interstitial F at the coincidence interface of RuAl(110) with Ta-terminated WC-type TaN(0001), 1 solute per 1.51 nm², 6:10 surface unit cell match, twist angle 24.7°, TaN strain 1.6% and -0.5% / r2SCAN (remark: not checked against measurements; an idealized interface, with no sites tried inside the TaN; its electronic state is unsure; the host has moments that may be an artifact; the conductor would break within itself first) / E_seg^FS, interstitial solute from bulk RuAl to the RuAl fracture surface (negative = bound) -4.51 eV
interstitial N atom at the coincidence interface formed by the RuAl(110) and Ti(0001) surfaces, 1 solute per 1.26 nm², 10:18 surface unit cell match, twist angle 5.3°, Ti strain -2.2% and -4.2% / r2SCAN (remark: not checked against measurements; an idealized interface, with no sites tried inside the Ti; the conductor would break within itself first) / E_seg^FS, interstitial solute from bulk RuAl to the RuAl fracture surface (negative = bound) -1.39 eV
interstitial H at the metastable form of the coincidence interface of RuAl(110) with O-terminated α-quartz SiO2(0001), one solute atom per 1.26 nm², matched at 10:6 surface cells, rotated by 0°, SiO2 strained by 1.1% and -1% / r2SCAN (remark: not checked against measurements; an idealized interface, with no sites tried inside the SiO2; the partner has distorted; the clean interface may be only metastable; may not be fully relaxed; the host has moments that may be an artifact; the interface was relaxed in a higher electronic state; the conductor would break within itself first; the fracture surfaces are metastable; the bare oxygen-rich face may have a lower form) / E_seg^FS, interstitial solute from bulk RuAl to the RuAl fracture surface (negative = bound) -1.04 eV
interstitial B at the RuAl(110)/Ti-terminated TiN(111) interface, 1 solute per 1.64 nm², 13:21 surface unit cell match, twist angle 11.3°, TiN strain 1.7% and -1.2% / r2SCAN (remark: not checked against measurements; an idealized interface, with no sites tried inside the TiN; the conductor would break within itself first) / EFS^seg, bulk RuAl interstitial site to TiN fracture surface (negative if bound) -0.11 eV